Formula  Space group  Method  Remark  Energy of mixing from Ti2Pd5Cu and Re2Pd5Cu in the I4/mmm structure [meV/atom]
orthorhombic TiRePd<sub>5</sub>Cu  Immm, #71  BEEF-vdW  doubtful: it includes the strain energy of another functional's geometry  -4.186